With LDA, we obtain for neutral antisite Y on the Sn sublattice (YSn) in YAl4Sn (space group F-43m) (48-atom host supercell) a D(E) averaged from about 0.4 eV below to about 0.4 eV above E_F of 0.577 states/eV per atom.
Calculations on a neutral Ru-on-Ga antisite in ZrRuPdGa (space group I-4m2) (32-atom cell) with r2SCAN-L yield a D(E) averaged from about 0.4 eV below to about 0.4 eV above E_F of 0.428 states/eV per atom.
Calculations on neutral antisite Zn on the Zr sublattice (ZnZr) (13-fold site) in Zr6FeZn (space group C2/m) (32-atom host supercell) with r²SCAN yield a D(E) averaged from about 0.4 eV below to about 0.4 eV above E_F of 1.007 states/eV per atom, a spin polarization P close to the Fermi level of -6.53 %, a total spin moment per cell of 4.43 Bohr magnetons and a largest local magnetic moment (spin contribution) of 2.316 Bohr magnetons.
With r2SCAN+SOC, we obtain for Na at the Nb position (NaNb) in β-Nb2C (1-in-18 replacement) a D(E) averaged from about 0.4 eV below to about 0.4 eV above E_F of 0.486 states/eV per atom.
With GGA-PBEsol, we obtain for Fe at the Al position (FeAl) in RhGa4Al (space group I4/mcm) (25% Fe doping) a D(E) averaged from about 0.4 eV below to about 0.4 eV above E_F of 0.431 states/eV per atom, a spin polarization P close to the Fermi level of -10.60 %, a total spin moment per cell of 2.408 Bohr magnetons and a largest local magnetic moment (spin contribution) of 2.308 Bohr magnetons.
Calculations on Hf3Ta2S3Se7 (space group P3m1) with OFR2 yield a D(E) averaged from about 0.4 eV below to about 0.4 eV above E_F of 0.327 states/eV per atom.
Calculations on CoAuSn6 (space group R-3) with r2SCAN-L yield a D(E) averaged from about 0.4 eV below to about 0.4 eV above E_F of 0.531 states/eV per atom.
Calculations on Cu at the Mo position (CuMo) in β-MoB2 (1-in-8 replacement) with HSE06 yield a D(E) averaged from about 0.4 eV below to about 0.4 eV above E_F of 0.214 states/eV per atom.
Calculations on Ni substituting for Ir (site 4 of 5) in MoFe3Ir12 (space group P4/mmm) (8.33% Ni) with AM05 (remark: not the ground state) yield a D(E) averaged from about 0.4 eV below to about 0.4 eV above E_F of 1.124 states/eV per atom, a spin polarization P close to the Fermi level of 8.67 %, a total spin moment per cell of 9.452 Bohr magnetons and a largest local magnetic moment (spin contribution) of 2.702 Bohr magnetons.
With r²SCAN, we obtain for Zn at the Al position (ZnAl) in Mo5RuAl2 (space group P-4m2) (1-in-8 replacement) a D(E) averaged from about 0.4 eV below to about 0.4 eV above E_F of 0.531 states/eV per atom.
With N12, we obtain for a neutral Mg vacancy (11-fold site) in BaMg6Ag4 (space group P-6m2) (33-atom cell) a D(E) averaged from about 0.4 eV below to about 0.4 eV above E_F of 0.530 states/eV per atom.
With LDA, we obtain for Co2PdPtNi5 (space group Cm) a D(E) averaged from about 0.4 eV below to about 0.4 eV above E_F of 1.379 states/eV per atom, a spin polarization P close to the Fermi level of -61.96 % and a largest local magnetic moment (spin contribution) of 1.746 Bohr magnetons.
Calculations on ZrTiCSe (space group P-6m2) with BLYP yield a D(E) averaged from about 0.4 eV below to about 0.4 eV above E_F of 0.312 states/eV per atom.
With TM, we obtain for CoCu3Al6 (space group P3m1) a D(E) averaged from about 0.4 eV below to about 0.4 eV above E_F of 0.209 states/eV per atom.
With GGA-PBEsol, we obtain for Te substituting for Cu in Ca2CuO3 (space group Immm) (1 in 5) a D(E) averaged from about 0.4 eV below to about 0.4 eV above E_F of 0.149 states/eV per atom.
Calculations on Zr2Si (space group I4/mcm) with LDA yield a D(E) averaged from about 0.4 eV below to about 0.4 eV above E_F of 0.590 states/eV per atom.
With HSEsol, we obtain for a neutral Sr vacancy (next to 5 Pd and 3 Si) in Sr3Pd3Si (space group P-1) (28-atom cell) a D(E) averaged from about 0.4 eV below to about 0.4 eV above E_F of 0.369 states/eV per atom.
With BEEF-vdW, we obtain for Pd5SnGe (space group P4/mmm) a D(E) averaged from about 0.4 eV below to about 0.4 eV above E_F of 0.223 states/eV per atom.
Calculations on Ta4CoSi (space group P4/mcc) with r2SCAN+SOC yield a D(E) averaged from about 0.4 eV below to about 0.4 eV above E_F of 0.690 states/eV per atom.
With r2SCAN+SOC, we obtain for Cd substituting for Mg (next to 4 Au, 4 Ir and 6 Mg) in Mg3IrAu2 (space group P4/mmm) (1 in 12) a D(E) averaged from about 0.4 eV below to about 0.4 eV above E_F of 0.306 states/eV per atom.
Calculations on neutral antisite Ge on the Sn sublattice (GeSn) in SnGe6 (space group R-3m) (42-atom host supercell) with EV93 yield a D(E) averaged from about 0.4 eV below to about 0.4 eV above E_F of 0.034 states/eV per atom.
Calculations on Al at the Pt position (AlPt) (next to 6 Pt and 6 Rh) in Rh5Pt7 (space group C2/m) (1-in-21 replacement) with r²SCAN yield a D(E) averaged from about 0.4 eV below to about 0.4 eV above E_F of 1.389 states/eV per atom.
Calculations on Ta at the Hf position (TaHf) (next to 3 N) in Hf3Zr3CN3 (space group Cm) (1-in-9 replacement) with GGA-PBEsol yield a D(E) averaged from about 0.4 eV below to about 0.4 eV above E_F of 0.499 states/eV per atom.
Calculations on Br at the Se position (BrSe) (site 1 of 6) in TaWSSe3 (space group Cm) (1-in-12 replacement) with HSE06+D3(BJ) yield a D(E) averaged from about 0.4 eV below to about 0.4 eV above E_F of 0.172 states/eV per atom.